Simulation summary

## MgSi2B12 (space group Cmc21)
derived from HSE06, and from the study of doping limits (r²SCAN, against HSE06's band edges) results
Fermi energy range ΔEF between the two doping limits: 0.72 eV

## MgBeB6 (space group Imma)
r²SCAN+rVV10 results
incompressibility: 159 GPa

## Zr3Pt2CuInSn2 (space group Imm2), (0 5 1) face
DFT-r2SCAN results
remark: may be polar
surface energy σ: 1.82 J/m^2

## WSi (space group P213)
DFT-r2SCAN results
calculated VBM–CBM gap: 0.00 eV

## Ag15CuCd8Ge8Se32 (space group P-4)
HSEsol results
crystallographic density Dx: 5.81 g/cm3
energy above the lowest-energy combination of other phases: -1 meV/atom

## SmOCl (space group P4/nmm)
DFT-r2SCAN results
modulus of elasticity in shear: 41 GPa
Young's modulus E: 106 GPa

## PtSnTe (space group Pca21)
DFT-r2SCAN results
crystallographic density Dx: 10.45 g/cm3
energy above the lowest-energy combination of other phases: -93 meV/atom
cohesive energy of the solid: 4.30 eV/atom

## Cs4NaSnWO3F9 (space group P21/m)
DFT-r2SCAN results
hole self-trapping energy: 1.14 eV
depth of the in-gap state of the self-trapped hole: 2.90 eV

## RbMo5O8 (space group C2/m)
r²SCAN+U results
maximum local magnetic moment: 1.74 μ_B
spontaneous magnetization: 0.00 T

## Li4BeAl6SiO8N4 (space group Pmn21)
r²SCAN+rVV10 results
net magnetic moment μ: 0.00 μB per atom

## CaO (space group P63/mmc), element: O
r²SCAN, initial state alone results
average O 1s binding energy in the initial-state approximation: 525.84 eV
largest initial-state O 1s core-level shift between any two sites: 0.30 eV

## Ti12O23(O2) (space group Cm), neutral Ti vacancy, Ti-rich
DFT-r2SCAN results
E_f: 11.50 eV